Calculated properties

Compound	Space group	Case	Theory	Calculated band gap Eg [eV]
rhombohedral Li3In2	R-3m	(10-11)-oriented surface, 11.7 Å film	DFT (r2SCAN)	0.00
trigonal InGaSSe	P3m1	isolated sheet, 1 layer	DFT (LDA)	1.22